YInS2 (space group R-3m)
functional: GGA-PBEsol
calculated minimum direct band gap: 1.634 eV

hexagonal Ru₂Ge (space group No. 189)
functional: GGA-PBEsol
frequency of the lowest Γ-point optical mode (negative values denote imaginary frequencies): 61.65 cm^-1

tetragonal MnIr₂Al₃ (space group No. 123), -1.2% biaxial strain in the (110) plane
functional: vdW-DF-cx
density of electronic states g(E) within roughly 0.2 eV on either side of the Fermi level: 0.442 states/eV per atom
degree of spin polarisation around EF: -72.09 %
maximum local spin moment: 1.568 μ_B

orthorhombic In₃S₄ (space group No. 65)
functional: PET-MAD-S 1.6 (machine-learned potential)
G_Hill: 33.71 GPa
polycrystalline Young's modulus (Hill): 84.69 GPa
Poisson's ratio (Voigt–Reuss–Hill average): 0.256
polycrystalline longitudinal elastic wave velocity vl: 4.561 km s⁻¹
speed of sound (shear waves, polycrystal): 2.611 km s⁻¹
elastic Debye temperature θD: 305.1 K

tetragonal Ni₂GeSi (space group No. 129), +3% biaxial strain in the (001) plane, other dimensions held
functional: GGA-PBEsol
remark: doubtful
density of electronic states g(E) within roughly 0.2 eV on either side of the Fermi level: 0.328 states/eV per atom
strain energy Es: 22.50 meV/atom

trigonal CaLa₂Se₃ (space group No. 164)
functional: GGA-PBEsol
density of electronic states g(E) within roughly 0.2 eV on either side of the Fermi level: 0.428 states/eV per atom

monoclinic SrSnN₂O₈ (space group No. 12)
functional: HSE06+BSE
exciton binding energy (lowest direct state): 1.045 eV
refractive index n at 589 nm with electron-hole interaction: 1.861

VHfS4 (space group I-4), spins ferromagnetic
functional: HSE
net magnetization: 0.2 μB per atom

ScPt2Hg (space group P4/mmm)
functional: PET-OMAD-S (machine-learned potential)
formation energy per atom: -0.8 eV per atom

rhombohedral RuZrNbN₂ (space group No. 160), -2% uniaxial strain along [0001]
functional: optB86b-vdW
density of electronic states g(E) within roughly 0.2 eV on either side of the Fermi level: 0.604 states/eV per atom

tetragonal Ta₆VCrMn₈ (space group No. 139)
functional: HSE12
density of electronic states g(E) within roughly 0.4 eV on either side of the Fermi level: 0.256 states/eV per atom

rhombohedral Hf₆NO (space group No. 148)
functional: PET-OMat-S (machine-learned potential)
G_Hill: 77.17 GPa
polycrystalline Young's modulus (Hill): 196.3 GPa
stiffness matrix element C11: 231.5 GPa
stiffness matrix element C12: 100.2 GPa
stiffness matrix element C13: 90.89 GPa
stiffness matrix element C33: 266.1 GPa

Si2S3 (space group P-31m)
functional: rev-vdW-DF2
volume: 19 Å3/atom

trigonal TiWS₂Se₂ (space group No. 164), on the lattice of NbWS2Se2
functional: HSE06+D3(BJ)
density of electronic states g(E) within roughly 0.4 eV on either side of the Fermi level: 0.144 states/eV per atom

CsLiO8BrCl (space group R3m)
functional: MACE-MPA-0+D3(BJ) (machine-learned potential)
stiffness matrix element C44: 6.47 GPa
Poisson's ratio (Voigt–Reuss–Hill average): 0.352
polycrystalline longitudinal elastic wave velocity vl: 2.764 km s⁻¹
speed of sound (shear waves, polycrystal): 1.321 km s⁻¹
elastic Debye temperature θD: 171.7 K

CoPdNi2Si4 (space group Pm), -1.5% biaxial strain in the (001) plane
functional: rev-vdW-DF2
density of electronic states g(E) within roughly 0.2 eV on either side of the Fermi level: 0.267 states/eV per atom

orthorhombic Lu₂ScNbO₇ (space group No. 63)
functional: HSE
calculated minimum direct band gap: 4.321 eV

MgTiFe4 (space group F-43m)
functional: PBEsol+DMFT
highest long-lived on-site d-electron moment in the paramagnetic (PM) phase: 0.898 μ_B
max. instantaneous d moment: 1.958 μ_B
quasiparticle mass renormalization: 2.242

cubic Hf₃NbAl₁₂ (space group No. 229)
functional: r²SCAN
formation energy per atom: -0.4 eV per atom

Pb2Te3 (space group C2/c)
functional: r²SCAN
remark: doubtful
average electron effective mass: 0.23 m_0

trigonal Ca₃Au₂Zn₂Sb₄ (space group No. 164)
functional: LAK
density of electronic states g(E) within roughly 0.4 eV on either side of the Fermi level: 0.108 states/eV per atom

tetragonal Mn₂AlIn (space group No. 123)
functional: WC
net magnetization: 1.4 μB per atom

rhombohedral InAl₃BP₅ (space group No. 160)
functional: r²SCAN
calculated bandgap: 0.5 eV

monoclinic IrBi₂ (space group No. 12)
functional: GGA-PBEsol
frequency of the lowest Γ-point optical mode (negative values denote imaginary frequencies): 56.18 cm^-1

hexagonal MgSnSeTe (space group No. 186)
functional: HSE
calculated minimum direct band gap: 1.728 eV
hole eff. mass (directional harmonic avg.): 0.436 m_0

Hf3TaAl2C2 (space group P-3m1), P-3m1 order with 17% unlike pairs
functional: PET-OMAD-S (machine-learned potential)
speed of sound (shear waves, polycrystal): 2.991 km s⁻¹
elastic Debye temperature θD: 394.0 K

In2Al2SbAs3 (space group Cmmm)
functional: GGA-PBEsol
formation energy per atom: 0.0 eV per atom

BaVF6 (space group R-3m)
functional: HSE
maximum local spin moment: 0.954 μ_B

tetragonal VCu₈ (space group No. 139)
functional: HSE
remark: not the ground state
density of electronic states g(E) within roughly 0.2 eV on either side of the Fermi level: 0.289 states/eV per atom
degree of spin polarisation around EF: -0.80 %
maximum local spin moment: 2.346 μ_B

monoclinic CoSCl (space group No. 12)
functional: LDA
remark: doubtful: it includes the strain energy of another functional's geometry
formation energy per atom: -0.8 eV per atom

tetragonal Pd₆SbTe₂ (space group No. 107), at 10 GPa
functional: GGA-PBEsol
density of electronic states g(E) within roughly 0.2 eV on either side of the Fermi level: 0.597 states/eV per atom

tetragonal RhSi₄O₁₀ (space group No. 130)
functional: DD-r²SCANH
maximum local spin moment: 1.711 μ_B